Simulation summary

r2SCAN+D3(BJ) predicts that BaV3O8 [P21/m] has a largest spin moment on one atom of 0.704 μB.
r2SCAN+D3(BJ)+SOC gives η-AuSn4 [Ccce] a calculated band gap of 0.00 eV.
SevenNet-l3i5 (machine-learned potential) predicts that hexagonal La3CuSiS7 [P6_3] has a formation energy of -1.66 eV/atom.
HSE12s predicts that the (001) surface of monazite-type strontium selenate (6.9 Å film) (remark: doubtful: it includes the strain energy of another functional's geometry) has a surface energy of 0.36 J/m2.
r2SCAN+D3(BJ) predicts that Se_{Te} (site 3 of 3) in monoclinic zirconium tritelluride (ZrTe3) [P2_1/m] (1 in 24) has a lattice constant a of 5.897 Å, a lattice constant b of 3.918 Å, a lattice constant c of 10.17 Å, a mean distance from the doped site to its 4 nearest neighbours of 2.971 Å and a change in volume per atom of -0.498 %.
PBEsol predicts that tetragonal Cs2TeCl4Br2 [I4/mmm] has a formation energy of -1.35 eV/atom.
Experimentally, undoped TiO2 (rutile, P42/mnm) has a band gap of 3.05 eV (approximate). HSE06 gives Ir_{Ti} in rutile titanium dioxide [P4_2/mnm] (1 in 8) (remark: doubtful) a calculated widest gap near the Fermi level of 1.277 eV.
HSE06 predicts that Te_{Sc} in thortveitite-type scandium disilicate (1 in 8) has a lattice constant a of 6.614 Å, a lattice constant b of 8.560 Å, a lattice constant c of 4.658 Å, a mean distance from the doped site to its 6 nearest neighbours of 2.374 Å and a change in volume per atom of 1.648 %.
LDA gives the (10-10) surface of trigonal Pb6STe5 [P-3m1] (3.9 Å film) an ionization energy of 4.49 eV.
SevenNet-0 (machine-learned potential) gives Sb_{As} (9-fold site) in hexagonal SrRh6As4 [P-6m2] (1 in 12) a substitution energy of 0.16 eV.
MACE-MPA-0 (machine-learned potential) gives the (010) surface of monoclinic ordered Si0.5Ge0.5 [Cm] (3.9 Å film, hydrogen-capped) a surface energy relative to the bulk and H2 molecules of 0.125 J/m².
r²SCAN gives Bi substituting for Mo in SrMoF6 [R-3] (1 in 4) (remark: doubtful: two programs disagree under PBEsol) a lattice constant a of 6.113 Å and a change in volume per atom of 0.067 %.
PET-OMat-S (machine-learned potential) gives tetragonal MoCuAl2 [P4/mmm] a shear modulus (Hill average) of 74.93 GPa, a Young's modulus (Hill average) of 192.0 GPa, an elastic constant C11 of 205.4 GPa, an elastic constant C12 of 110.7 GPa, an elastic constant C13 of 116.6 GPa and an elastic constant C33 of 219.5 GPa.
HSE06 predicts that a neutral Te-on-Hg antisite (site 2 of 4) in Hg6SeTe5 [P2] (24-atom cell, from the pure elements) (remark: doubtful: it includes the strain energy of another functional's geometry) has a formation energy of 1.83 eV.
BEEF-vdW gives the (100) surface of tetragonal hafnium monosulfide (HfS) [I4_1md] (11.8 Å film) an electron affinity of 4.29 eV.
HSE06 gives orthorhombic CZTS (Cu2ZnSnS4) [Pmn2_1] a calculated band gap of 1.27 eV.
PBEsol+DMFT gives P_{Se} in tetragonal MnAgIn2Se4 [I-42m] (1 in 16) a largest lasting moment of a d shell in the paramagnet of 4.399 μB and a largest instantaneous moment of a d shell of 4.448 μB.
OFR2 gives ScRhGa5 [P4/mmm] a density of states within about 0.4 eV of the Fermi level of 0.301 states/eV per atom.
PBEsol+DMFT predicts that the (11-20) surface of RuNi2Cu [R3m] (3.8 Å film) has a largest lasting moment of a d shell in the paramagnet of 0.592 μB, a largest instantaneous moment of a d shell of 1.694 μB and a mass enhancement of the quasiparticles of 2.256.
MACE-MPA-0+D3(BJ) (machine-learned potential) predicts that Na2PtS2 [Immm] has a volume of 18.8 Å³/atom.
HSEsol predicts that a thin film exposing the (100) face of IrCuZnGa (about 10 Å thick) has a calculated band gap of 0.00 eV.
LDA gives CaMg2ZnN [P4/mmm] a volume of 17.0 Å³/atom.
mBEEF predicts that Ir_{i}^× in tetragonal SrIr2Si2 [I4/mmm] (25-atom cell, from the pure elements) (remark: doubtful: it includes the strain energy of another functional's geometry) has a formation energy of 2.29 eV.
r2SCAN+SOC predicts that P_{i}^× in tetragonal BaPt2P2 [I4/mmm] (25-atom cell, from the pure elements) has a formation energy of 1.71 eV.
vdW-DF-C09 predicts that an isolated sheet of rhombohedral BiAsSe3 [R3m] (1 layer) has a cleavage energy of 0.44 J/m2.
PET-MAD-S 1.6 (machine-learned potential) gives Ga2Mg3Bi3 [Fmmm] a bulk modulus of 42 GPa.
r²SCAN gives Co_{Ti} in hexagonal titanium monosulfide (TiS) [P6_3/mmc] (1 in 18) (remark: doubtful: the cells may be in different spin or electronic states, so their differences needn't come from the stated change) a substitution energy of 2.07 eV.
r²SCAN gives a neutral Ar interstitial in BaPtAs2O8 [C2/m] (36-atom cell, from the pure elements) a formation energy of 1.90 eV.
HSE06 predicts that As substituting for Si (next to 1 C) in Si3C [P-3m1] (16.7% As) has a density of states within about 0.4 eV of the Fermi level of 0.136 states/eV per atom.
HSE06 gives the (100) surface of monoclinic Ba8Au2P [C2/m] (13.2 Å film) a density of states within about 0.2 eV of the Fermi level of 0.724 states/eV per atom.
r2SCAN+D3(BJ) gives a neutral Ta vacancy in MgTa2N4 [Cmcm] (42-atom cell) (remark: doubtful: the moment doesn't fit the electron count, so bands are partly filled on this k-mesh) a net spin moment of the cell of 4.222 μB and a largest spin moment on one atom of 1.287 μB.
MACE-MPA-0 (machine-learned potential) predicts that the (001) surface of NaCoF3 [Pnma] (10.7 Å film) (remark: not the ground state) has a surface energy of 0.55 J/m2.